{"compound": "barium tantalum tin oxide (Ba2TaSnO6)", "space_group": "Fm-3m", "method": "GGA-PBEsol", "enthalpy of formation [eV/atom]": -2.62}
{"compound": "Ag2CuCoPb4N2", "space_group": "I4/mmm", "method": "vdW-DF-cx", "remark": "doubtful: it includes the strain energy of another functional's geometry", "enthalpy of formation [eV/atom]": 0.26}
{"compound": "vanadium cadmium chloride (V2CdCl6)", "space_group": "C2/m", "method": "GGA-PBEsol", "remark": "not the ground state; doubtful: it includes the strain energy of another functional's geometry", "enthalpy of formation [eV/atom]": -1.22}
{"compound": "LaBN2", "space_group": "R-3m", "method": "vdW-DF-C09", "enthalpy of formation [eV/atom]": -1.49}
{"compound": "In2Ga4AlSb7", "space_group": "Imm2", "method": "r2SCAN meta-GGA", "enthalpy of formation [eV/atom]": -0.23}
{"compound": "FeTaF6", "space_group": "Fm-3m", "method": "GGA-PBEsol", "enthalpy of formation [eV/atom]": -2.59}
{"compound": "MoTiSi4C6", "space_group": "Pmm2", "method": "SCAN", "remark": "doubtful: it includes the strain energy of another functional's geometry", "enthalpy of formation [eV/atom]": -0.10}
{"compound": "potassium aluminum fluoride (K2AlF5)", "space_group": "P4/mmm", "method": "HSE06 hybrid DFT", "enthalpy of formation [eV/atom]": -3.39}
{"compound": "RhCoP", "space_group": "F-43m", "method": "MACE-MPA-0 (machine-learned potential)", "enthalpy of formation [eV/atom]": -0.61}
{"compound": "La-Hf-Ir compound LaHfIr2", "space_group": "P4/mmm", "method": "SG4", "enthalpy of formation [eV/atom]": -0.72}
{"compound": "Ni-In-Bi compound Ni3In2Bi", "space_group": "P-6m2", "method": "r2SCAN meta-GGA", "enthalpy of formation [eV/atom]": -0.10}
{"compound": "MgScCu2", "space_group": "Fm-3m", "method": "r2SCAN-L", "enthalpy of formation [eV/atom]": -0.21}